Relaxed structures from a DFT study of interstitial H near the interface of Al2O3 on cation-terminated In0.5Ga0.5As(001)

They can include metastable forms and reference structures, such as a clean host or a free molecule. Learned potentials proposed many of the starting structures, and made any amorphous part.

A periodic cell (Al58As48Ga28H3In28O98, net moment 1 μB), relaxed in r2SCAN:
263
Lattice="11.849 0 0 0 11.7451 0 0.4268 0.5867 31.418" pbc="T T T"
In 0.478 0.119 0.027
Ga 9.123 3.131 0.069
O 7.849 10.546 0.143
Ga 2.676 3.297 0.232
In 11.46 6.587 0.248
In 6.15 0.053 0.479
Ga 8.986 9.252 0.824
Ga 2.931 9.163 0.856
As 4.407 4.739 1.514
As 7.678 1.81 1.655
As 10.277 4.71 1.655
As 7.551 7.44 1.732
As 1.701 1.649 1.825
As 1.568 7.459 1.828
As 10.559 10.771 1.864
As 4.439 10.621 2.026
In 0.072 3.215 3.1
In 5.948 3.266 3.065
Ga 9.045 0.358 3.214
Ga 3.133 6.079 3.183
Ga 8.906 6.068 3.235
In 6.03 8.945 3.267
In 0.097 9.114 3.295
Ga 3.021 0.34 3.401
As 1.71 4.632 4.626
As 7.655 10.535 4.618
As 4.481 1.802 4.715
As 10.332 1.841 4.707
As 7.545 4.624 4.692
As 4.359 7.593 4.732
As 10.315 7.576 4.669
As 1.698 10.537 4.794
In 6.057 0.244 6.125
In 0.117 6.126 6.107
Ga 8.979 9.077 6.132
In 11.907 0.312 6.158
Ga 3.059 3.221 6.159
Ga 8.945 3.227 6.184
In 6 6.135 6.167
Ga 3.05 9.079 6.231
As 7.609 1.728 7.641
As 1.688 1.758 7.626
As 4.4 4.682 7.642
As 10.343 4.694 7.614
As 1.668 7.598 7.642
As 7.601 7.632 7.615
As 4.437 10.566 7.637
As 10.322 10.555 7.612
Ga 3.052 0.286 9.095
Ga 8.977 0.267 9.11
In 6.01 3.212 9.105
In 11.928 3.217 9.105
Ga 3.042 6.143 9.106
Ga 8.983 6.168 9.078
In 6.009 9.085 9.12
In 11.908 9.084 9.093
As 7.617 4.711 10.545
As 1.656 10.567 10.54
As 10.343 1.736 10.577
As 4.404 1.757 10.568
As 1.658 4.715 10.568
As 4.414 7.59 10.571
As 10.337 7.604 10.577
As 7.613 10.55 10.578
In 6.046 0.321 12.041
Ga 3.03 3.247 12.01
Ga 8.987 3.251 12.019
Ga 2.997 9.058 11.978
Ga 8.96 9.057 12.043
In 11.936 0.271 12.083
In 6.044 6.159 12.082
In 11.935 6.162 12.102
As 4.386 10.525 13.355
As 1.651 1.844 13.485
As 7.622 1.84 13.49
As 4.408 4.678 13.491
As 10.315 10.503 13.5
As 10.347 4.667 13.552
As 7.649 7.605 13.576
As 1.662 7.669 13.556
Ga 3.075 0.299 14.759
Ga 8.983 0.314 14.894
In 5.981 9.159 14.902
In 5.968 3.224 15.031
Ga 3.05 6.146 14.952
In 11.924 3.243 15.119
Ga 9.018 6.098 15.093
In 11.803 9.016 15.092
As 1.611 10.73 16.208
As 4.497 1.495 16.336
As 7.444 10.796 16.294
As 4.503 7.581 16.387
As 10.367 1.6 16.483
As 7.648 4.568 16.539
As 1.76 4.736 16.493
As 10.386 7.462 16.698
Ga 2.913 9.085 17.413
Ga 8.756 9.148 17.492
Ga 3.063 2.931 17.644
In 6.424 6.467 17.823
In 0.425 0.511 18.023
Ga 8.89 2.826 18.02
O 1.524 8.051 18.142
In 6.098 0.428 18.318
In 0.554 6.212 18.369
O 7.384 8.196 18.385
O 1.608 2.155 18.584
O 7.893 1.48 18.905
O 4.331 3.372 18.928
H 9.663 3.729 19.01
O 2.845 10.054 19.08
O 8.761 10.206 19.091
O 3.349 6.047 19.505
O 4.339 0.735 19.575
Al 1.38 9.033 19.59
O 5.76 10.295 19.665
O 0.738 4.632 19.789
Al 4.568 4.867 19.792
O 6.061 5.86 19.797
Al 7.251 9.326 19.77
O 11.532 9.377 19.838
O 11.658 11.81 19.935
Al 1.163 2.962 20.099
Al 10.198 10.681 20.126
Al 4.068 10.825 20.15
O 11.797 6.966 20.461
Al 4.429 2.27 20.585
Al 8 1.51 20.751
O 6.305 2.311 20.774
O 11.468 2.535 20.836
O 2.284 8.335 20.936
Al 3.104 6.823 21.01
O 9.569 0.506 21.102
O 2.624 2.927 21.097
O 7.206 8.227 21.19
Al 0.454 5.523 21.277
Al 11.027 8.369 21.326
O 4.74 4.062 21.377
Al 6.217 6.728 21.382
O 9.585 9.541 21.362
O 8.582 3.11 21.499
Al 11.437 0.877 21.643
O 3.212 10.625 21.779
Al 6.72 3.711 21.9
O 7.331 11.972 21.92
Al 10.292 3.298 21.99
O 2.126 5.672 21.994
O 4.564 6.937 21.984
O 4.359 1.16 22.148
O 10.957 4.926 22.273
O 1.279 0.943 22.376
Al 3.084 4.096 22.441
O 6.962 5.462 22.377
O 9.93 7.424 22.454
Al 8.516 8.564 22.492
O 0.37 9.051 22.517
Al 2.184 9.254 22.466
Al 5.993 1.045 22.745
Al 9.004 11.493 22.795
Al 2.897 12.111 22.806
O 10.905 11.414 22.948
O 11.035 2.293 23.25
O 6.426 2.696 23.306
Al 10.316 6.1 23.514
O 1.622 3.76 23.617
O 2.91 8.112 23.633
O 8.598 9.971 23.643
O 4.172 4.767 23.707
Al 1.067 2.064 23.795
Al 3.845 6.577 23.835
O 7.623 7.742 23.837
Al 11.846 10.246 23.797
O 8.892 1.031 24.016
O 1.834 10.352 24.046
H 8.561 3.257 24.128
Al 7.273 6.046 24.089
O 2.843 1.289 24.345
O 8.993 5.439 24.393
O 11.811 6.413 24.431
O 6.286 0.562 24.458
Al 7.495 1.992 24.556
Al 1.213 5.135 24.74
O 5.338 6.87 24.71
Al 10.331 1.689 24.923
Al 2.437 9.006 25.095
Al 8.218 8.989 25.096
O 12.124 1.423 25.228
Al 5.07 4.572 25.223
O 6.803 4.763 25.215
O 11.078 9.614 25.235
O 2.664 5.97 25.262
O 6.4 9.601 25.403
Al 8.579 4.076 25.601
O 9.537 7.679 25.582
Al 11.436 7.817 25.715
O 10.309 3.348 25.807
Al 3.728 1.438 25.88
Al 5.442 8.207 25.879
Al 6.169 11.29 25.884
O 4.638 2.998 25.978
O 7.792 2.49 26.228
O 1.283 8.342 26.221
O 3.765 8.78 26.212
O 9.809 0.527 26.348
O 1.083 4.317 26.32
O 4.625 11.806 26.556
O 8.619 9.749 26.706
Al 10.325 10.528 26.707
Al 0.769 1.052 26.848
O 4.578 5.34 26.881
Al 2.668 5.111 27.02
Al 9.398 6.621 26.991
O 11.172 6.555 27.022
O 2.43 1.486 27.122
Al 11.465 3.673 27.104
O 6.609 7.483 27.062
O 12.15 11.175 27.078
O 8.757 5.007 27.203
O 6.98 11.999 27.319
Al 8.472 1.261 27.402
Al 2.636 8.102 27.589
Al 4.905 3.65 27.735
O 11.623 2.087 27.905
O 1.956 6.459 27.98
Al 7.675 8.827 28.023
Al 5.646 6.317 28.088
O 3.148 3.816 28.22
O 10.856 9.451 28.211
Al 12.14 6.212 28.417
O 8.906 7.444 28.423
O 4.204 7.551 28.389
Al 5.432 12.103 28.377
O 4.944 2.092 28.501
O 6.322 4.596 28.46
O 6.109 9.682 28.491
O 8.951 2.653 28.605
Al 12.237 10.423 28.632
Al 8.081 4.195 28.662
O 11.784 4.508 28.7
O 1.983 9.514 28.703
Al 3.113 1.956 28.751
O 9.231 12.034 28.875
Al 10.519 1.466 29.21
O 3.727 11.894 29.153
Al 5.22 8.534 29.438
Al 10.022 8.452 29.437
O 8.473 9.464 29.534
O 6.203 7.073 29.738
O 11.469 7.178 29.664
O 11.757 11.786 29.721
Al 3.049 10.46 29.766
Al 8.05 11.117 29.783
O 1.778 2.147 29.944
O 6.502 12.009 29.88
Al 0.671 3.539 30.014
O 8.359 4.734 30.41
O 10.939 2.683 30.599
O 4.197 9.355 30.594
H 4.183 3.266 30.712
O 1.506 4.65 31.091
O 10.481 8.781 31.178
O 2.16 10.775 31.257
In 6.987 6.176 31.398

A periodic cell (Al58As48Ga28H3In28O98, charge -1), relaxed in r2SCAN:
263
Lattice="11.849 0 0 0 11.7451 0 0.4268 0.5867 31.418" pbc="T T T"
In 6.607 5.553 0.018
In 0.452 0.118 0.079
Ga 9.146 3.137 0.104
O 7.945 10.636 0.114
Ga 2.691 3.365 0.305
In 11.427 6.62 0.31
In 6.179 0.077 0.452
Ga 2.918 9.191 0.885
Ga 8.993 9.292 0.893
As 4.344 4.849 1.537
As 7.652 1.86 1.656
As 10.258 4.726 1.687
As 1.673 1.69 1.832
As 7.509 7.53 1.756
As 1.531 7.51 1.857
As 10.555 10.815 1.91
As 4.444 10.664 2.004
In 5.9 3.344 3.037
In 0.057 3.243 3.149
Ga 9.003 0.4 3.231
Ga 3.052 6.094 3.226
Ga 8.863 6.131 3.239
In 6.014 9.007 3.319
In 0.08 9.155 3.344
Ga 3.016 0.382 3.392
As 4.47 1.845 4.702
As 10.304 1.862 4.722
As 1.667 4.654 4.687
As 7.516 4.662 4.684
As 4.322 7.623 4.734
As 10.294 7.602 4.684
As 7.636 10.591 4.656
As 1.703 10.581 4.804
In 6.029 0.295 6.135
In 11.925 6.151 6.134
Ga 8.955 9.104 6.134
In 11.894 0.339 6.168
Ga 3.045 3.238 6.165
Ga 8.918 3.261 6.182
In 5.971 6.168 6.165
Ga 3.038 9.106 6.241
As 1.678 1.782 7.633
As 7.587 1.762 7.646
As 4.393 4.691 7.645
As 10.318 4.712 7.627
As 1.646 7.62 7.646
As 7.584 7.655 7.614
As 4.43 10.59 7.64
As 10.314 10.562 7.613
Ga 3.039 0.299 9.08
Ga 8.96 0.282 9.083
In 6.001 3.237 9.121
In 11.91 3.232 9.097
Ga 3.024 6.153 9.083
Ga 8.96 6.186 9.065
In 5.992 9.101 9.11
In 11.893 9.095 9.102
As 1.66 10.575 10.53
As 10.327 1.736 10.558
As 4.398 1.754 10.571
As 1.651 4.719 10.564
As 7.628 4.725 10.55
As 4.402 7.589 10.551
As 10.316 7.61 10.587
As 7.604 10.56 10.569
Ga 2.987 9.051 11.943
In 6.039 0.317 12.033
In 11.911 0.254 12.031
Ga 3.021 3.243 11.992
Ga 8.981 3.243 11.995
In 6.037 6.164 12.038
Ga 8.939 9.07 12.037
In 11.923 6.16 12.086
As 4.385 10.499 13.343
As 1.63 1.805 13.445
As 7.63 1.831 13.49
As 10.348 4.641 13.544
As 4.434 4.666 13.462
As 1.655 7.671 13.542
As 10.301 10.519 13.497
As 7.612 7.606 13.567
Ga 3.041 12.003 14.713
Ga 8.99 0.324 14.9
Ga 3.081 6.148 14.878
In 5.961 9.153 14.916
In 5.957 3.192 14.998
Ga 8.996 6.089 15.03
In 11.768 8.998 15.047
In 11.923 3.186 15.078
As 1.596 10.678 16.198
As 4.493 1.436 16.294
As 7.469 10.776 16.309
As 1.853 4.643 16.381
As 4.447 7.589 16.403
As 10.379 1.59 16.546
As 7.634 4.548 16.519
As 10.336 7.45 16.66
Ga 2.8 9.025 17.485
Ga 8.74 9.129 17.502
Ga 3.096 2.876 17.566
In 6.394 6.458 17.756
In 0.478 0.446 18.032
Ga 8.868 2.861 18.01
In 0.432 6.04 18.063
In 6.064 0.368 18.249
O 1.472 7.885 18.173
O 7.357 8.162 18.389
O 1.64 2.144 18.562
O 7.851 1.528 18.942
O 4.33 3.312 18.946
H 9.568 3.723 19.119
O 2.685 9.971 19.134
O 8.699 10.165 19.169
O 3.413 6.058 19.518
O 4.313 0.664 19.632
Al 4.596 4.851 19.722
Al 1.205 8.708 19.689
Al 7.171 9.29 19.748
O 5.641 10.153 19.711
O 0.766 4.692 19.777
O 6.096 5.824 19.791
O 11.392 9.332 19.831
Al 1.21 3.013 20.024
O 11.69 11.747 19.964
Al 3.973 10.726 20.126
Al 10.17 10.67 20.11
Al 4.344 2.223 20.539
O 12.005 7.17 20.604
Al 8.03 1.462 20.718
O 11.574 2.494 20.811
O 6.343 2.33 20.954
Al 3.202 6.843 21.012
O 2.381 8.346 21.002
O 9.617 0.503 21.1
O 2.607 2.92 21.098
Al 0.582 5.637 21.226
O 7.254 8.213 21.2
Al 6.255 6.725 21.341
O 4.675 4.077 21.353
Al 11.012 8.45 21.414
O 9.598 9.684 21.528
Al 11.5 0.82 21.602
O 8.826 2.932 21.749
O 3.249 10.644 21.845
O 7.371 11.938 21.886
Al 10.58 3.352 21.965
O 2.221 5.69 22.019
O 4.635 6.949 22.02
Al 6.304 3.781 22.061
O 4.356 1.259 22.178
O 11.073 5.013 22.202
O 1.296 0.904 22.416
O 6.925 5.426 22.372
Al 3.068 4.085 22.45
O 9.918 7.448 22.476
Al 8.496 8.598 22.524
O 0.387 9.17 22.532
Al 2.217 9.279 22.501
Al 6.028 1.075 22.617
H 8.733 2.445 22.624
Al 9.039 11.445 22.761
Al 2.938 12.133 22.821
O 10.892 11.513 23.098
O 11.134 2.378 23.294
O 6.522 2.692 23.41
Al 10.341 6.085 23.495
O 1.652 3.755 23.622
O 4.253 4.722 23.679
O 2.926 8.106 23.666
O 8.535 9.994 23.724
Al 1.117 2.05 23.824
Al 3.85 6.554 23.798
O 7.633 7.683 23.839
O 8.854 1.279 23.855
Al 11.873 10.296 23.875
Al 7.344 5.98 24.045
O 1.851 10.348 24.131
O 9.02 5.171 24.201
O 2.861 1.319 24.358
O 6.227 12.164 24.358
O 11.813 6.381 24.451
Al 7.337 1.758 24.65
Al 1.228 5.111 24.751
O 5.304 6.769 24.774
Al 10.378 1.655 24.873
Al 8.192 8.926 25.129
Al 2.449 8.982 25.133
O 12.151 1.395 25.24
O 6.864 4.78 25.241
O 2.705 5.903 25.249
O 11.056 9.555 25.248
Al 5.085 4.704 25.276
O 6.367 9.506 25.399
O 9.513 7.545 25.552
Al 8.605 4.126 25.69
Al 11.451 7.78 25.735
O 10.293 3.333 25.761
Al 6.095 11.186 25.845
Al 3.742 1.478 25.899
Al 5.418 8.126 25.937
O 4.685 3.042 25.968
O 7.875 2.517 26.081
O 1.287 8.304 26.236
O 9.752 12.208 26.185
O 1.078 4.292 26.318
O 3.765 8.742 26.255
O 4.599 11.79 26.512
O 8.612 9.675 26.716
Al 10.303 10.492 26.724
Al 0.785 1.023 26.862
O 4.584 5.359 26.948
O 2.437 1.482 27.128
Al 11.456 3.648 27.096
Al 2.668 5.086 27.052
Al 9.424 6.636 27.068
O 11.187 6.562 27.067
O 6.616 7.445 27.091
O 12.105 11.16 27.088
O 8.805 5.009 27.233
O 6.977 12.035 27.163
Al 8.507 1.229 27.339
Al 2.634 8.083 27.638
Al 4.921 3.646 27.752
O 11.573 2.045 27.851
O 1.95 6.434 27.996
Al 7.645 8.804 28.062
O 3.163 3.788 28.217
Al 5.661 6.316 28.174
O 10.841 9.422 28.222
O 4.198 7.543 28.436
O 6.061 9.697 28.431
Al 5.458 12.067 28.358
O 4.962 2.06 28.453
O 8.901 2.598 28.508
O 6.353 4.578 28.463
Al 12.139 6.188 28.481
O 8.893 7.442 28.472
Al 8.108 4.164 28.696
O 11.787 4.47 28.688
O 1.976 9.515 28.707
Al 12.218 10.401 28.653
O 9.288 11.979 28.746
Al 3.128 1.936 28.774
O 3.755 11.876 29.136
Al 10.557 1.415 29.214
Al 10.007 8.453 29.486
Al 5.219 8.554 29.462
O 8.444 9.475 29.535
O 6.24 7.12 29.746
O 11.454 7.172 29.702
O 11.749 11.765 29.728
Al 3.045 10.468 29.781
Al 8.13 11.145 29.788
O 6.578 12.017 29.811
O 1.746 2.104 29.898
Al 0.677 3.514 30.035
O 8.498 4.705 30.342
O 10.935 2.648 30.572
O 4.195 9.376 30.604
H 4.121 3.255 30.733
O 1.512 4.651 31.058
O 10.466 8.822 31.196
O 2.152 10.796 31.251

A periodic cell (Al58As48Ga28H3In28O98, charge -1), relaxed in r2SCAN:
263
Lattice="11.849 0 0 0 11.7451 0 0.4268 0.5867 31.418" pbc="T T T"
In 6.657 5.447 0.015
In 0.459 0.1 0.089
Ga 9.178 3.126 0.093
O 7.931 10.601 0.143
In 11.408 6.605 0.339
Ga 2.694 3.409 0.373
In 6.178 0.062 0.463
Ga 2.92 9.171 0.909
Ga 8.972 9.257 0.94
As 7.632 1.881 1.645
As 4.26 4.963 1.579
As 10.228 4.725 1.715
As 7.446 7.547 1.783
As 1.648 1.698 1.85
As 1.491 7.527 1.894
As 10.53 10.824 1.914
As 4.426 10.675 2.022
In 5.858 3.412 2.979
Ga 8.968 0.414 3.227
In 11.881 3.253 3.167
Ga 8.816 6.161 3.245
Ga 2.962 6.091 3.292
Ga 2.997 0.403 3.404
In 6.003 9.033 3.352
In 0.053 9.185 3.362
As 4.454 1.891 4.693
As 10.268 1.873 4.733
As 7.48 4.673 4.686
As 10.261 7.628 4.702
As 7.607 10.626 4.696
As 1.593 4.662 4.76
As 4.28 7.65 4.753
As 1.684 10.603 4.824
In 5.995 0.344 6.144
In 11.865 0.36 6.171
Ga 3.021 3.252 6.18
Ga 8.88 3.278 6.183
In 5.938 6.189 6.157
In 11.869 6.188 6.176
Ga 8.927 9.13 6.151
Ga 3.016 9.128 6.259
As 7.553 7.668 7.626
As 10.29 10.59 7.633
As 1.651 1.794 7.651
As 7.56 1.789 7.675
As 4.367 4.718 7.658
As 10.266 4.73 7.653
As 1.621 7.649 7.673
As 4.403 10.625 7.658
Ga 3.01 0.322 9.098
Ga 8.938 0.307 9.095
In 5.97 3.268 9.129
In 11.883 3.257 9.098
Ga 3.002 6.179 9.093
Ga 8.918 6.205 9.087
In 5.971 9.129 9.11
In 11.87 9.128 9.114
As 4.367 1.788 10.584
As 10.306 1.763 10.578
As 1.626 4.744 10.57
As 7.584 4.749 10.585
As 4.384 7.618 10.567
As 10.294 7.633 10.592
As 1.631 10.602 10.561
As 7.585 10.58 10.581
In 6.016 0.347 12.02
Ga 2.99 3.274 11.999
Ga 8.959 3.272 12.004
Ga 2.972 9.078 11.953
Ga 8.927 9.092 12.036
In 11.896 0.299 12.062
In 6.006 6.2 12.073
In 11.902 6.187 12.082
As 4.364 10.538 13.346
As 1.607 1.861 13.484
As 7.604 1.853 13.489
As 4.387 4.697 13.486
As 10.331 4.674 13.549
As 1.641 7.687 13.546
As 10.289 10.533 13.507
As 7.618 7.632 13.585
Ga 3.034 0.306 14.714
Ga 8.967 0.344 14.88
Ga 3.027 6.16 14.912
In 5.957 9.189 14.888
In 5.932 3.22 14.991
Ga 8.998 6.11 15.048
In 11.896 3.255 15.112
In 11.779 9.021 15.053
As 1.588 10.726 16.196
As 4.484 1.466 16.302
As 7.466 10.79 16.305
As 4.471 7.607 16.372
As 10.32 1.628 16.523
As 7.617 4.568 16.509
As 1.764 4.74 16.474
As 10.37 7.462 16.677
Ga 2.881 9.096 17.409
Ga 3.051 2.913 17.544
Ga 8.774 9.149 17.481
In 6.419 6.498 17.735
In 0.389 0.493 17.988
Ga 8.839 2.898 18.02
In 6.112 0.412 18.242
O 1.522 8.036 18.16
In 0.47 6.21 18.275
O 7.414 8.172 18.385
O 1.613 2.13 18.527
O 4.314 3.327 18.901
O 7.788 1.623 19.009
H 9.627 3.794 19.02
O 2.82 10.058 19.108
O 8.755 10.192 19.13
O 3.338 6.075 19.453
O 4.422 0.692 19.643
Al 4.551 4.886 19.639
Al 1.375 9.003 19.602
O 6.042 5.866 19.744
O 5.734 10.181 19.714
O 0.754 4.637 19.787
Al 7.248 9.289 19.755
O 11.53 9.367 19.867
O 11.659 11.783 19.944
Al 1.18 2.958 20.011
Al 10.199 10.662 20.129
Al 4.091 10.768 20.154
Al 4.368 2.257 20.529
O 11.838 6.999 20.493
Al 7.986 1.564 20.799
O 11.573 2.473 20.852
Al 3.132 6.821 20.967
O 2.317 8.336 20.96
O 9.594 0.522 21.15
O 6.261 2.447 21.099
O 2.576 2.841 21.067
Al 0.51 5.557 21.247
O 7.259 8.175 21.189
O 4.523 4.151 21.262
Al 6.238 6.704 21.314
Al 11.056 8.37 21.358
O 9.619 9.55 21.418
O 8.875 3.092 21.492
H 8.339 3.894 21.533
Al 11.489 0.803 21.64
O 3.289 10.613 21.833
O 7.347 11.998 21.907
Al 10.573 3.296 22.032
O 2.177 5.668 22.008
O 4.59 6.91 21.972
O 4.329 1.275 22.197
O 11.074 4.946 22.3
O 1.306 0.847 22.428
Al 5.884 3.882 22.392
Al 2.995 4.04 22.381
O 6.868 5.398 22.378
O 9.961 7.402 22.498
Al 8.542 8.546 22.494
O 0.401 9.058 22.543
Al 2.222 9.249 22.491
Al 6.012 1.135 22.643
Al 9.018 11.499 22.805
Al 2.949 12.093 22.836
O 10.902 11.415 23.047
O 11.136 2.271 23.306
O 6.517 2.69 23.509
O 1.67 3.691 23.606
O 4.436 4.557 23.564
Al 10.345 6.078 23.577
O 2.961 8.081 23.639
Al 3.889 6.537 23.728
O 8.568 9.96 23.664
Al 1.134 1.979 23.843
O 7.66 7.655 23.826
O 8.886 1.179 23.946
Al 11.869 10.215 23.851
Al 7.331 5.961 24.059
O 1.861 10.303 24.1
O 8.999 5.123 24.185
O 2.866 1.26 24.385
O 6.226 12.14 24.362
O 11.87 6.331 24.477
Al 7.375 1.71 24.666
Al 1.284 5.06 24.736
O 5.332 6.72 24.725
Al 10.387 1.62 24.924
O 2.841 5.77 25.104
Al 8.224 8.907 25.091
Al 2.485 8.952 25.115
O 12.167 1.363 25.268
Al 5.061 4.694 25.309
O 6.85 4.763 25.26
O 11.088 9.508 25.259
O 6.395 9.475 25.373
O 9.573 7.469 25.496
Al 8.611 4.091 25.681
Al 11.502 7.736 25.739
O 10.332 3.32 25.757
Al 6.107 11.154 25.837
Al 3.756 1.442 25.922
Al 5.453 8.088 25.909
O 4.656 3.035 25.992
O 7.906 2.483 26.096
O 1.34 8.252 26.216
O 3.802 8.691 26.23
O 9.802 12.166 26.245
O 1.148 4.268 26.316
O 4.612 11.746 26.517
O 8.648 9.616 26.688
Al 10.341 10.445 26.737
Al 0.812 0.98 26.888
O 4.583 5.344 26.978
Al 11.502 3.619 27.095
Al 2.702 5.01 27.122
O 11.222 6.547 27.085
Al 9.459 6.61 27.053
O 6.63 7.409 27.069
O 12.154 11.108 27.093
O 2.46 1.455 27.152
O 8.835 4.986 27.204
O 7.002 11.987 27.155
Al 8.529 1.179 27.36
Al 2.673 8.055 27.641
Al 4.962 3.603 27.782
O 11.608 2.02 27.859
O 1.977 6.4 27.975
Al 7.655 8.773 28.052
Al 5.694 6.296 28.19
O 10.858 9.4 28.24
O 3.209 3.745 28.278
O 8.917 7.425 28.444
O 6.063 9.676 28.417
Al 5.483 11.999 28.365
O 4.995 2.004 28.451
O 8.958 2.558 28.487
O 6.398 4.544 28.451
Al 12.167 6.168 28.506
O 4.218 7.526 28.45
Al 8.169 4.128 28.667
O 11.844 4.442 28.68
O 2.002 9.475 28.711
Al 0.395 10.37 28.671
Al 3.162 1.885 28.803
O 9.296 11.95 28.787
O 3.776 11.832 29.146
Al 10.569 1.4 29.217
Al 10.009 8.427 29.497
Al 5.246 8.529 29.481
O 8.445 9.447 29.524
O 6.282 7.107 29.732
O 11.481 7.164 29.716
O 11.773 11.744 29.726
Al 3.063 10.427 29.798
Al 8.143 11.11 29.819
O 6.589 11.975 29.821
O 1.779 2.072 29.918
Al 0.71 3.483 30.048
O 8.666 4.677 30.251
O 10.973 2.616 30.58
O 4.215 9.346 30.627
H 4.134 3.275 30.818
O 1.515 4.646 31.063
O 10.435 8.789 31.217
O 2.156 10.768 31.255
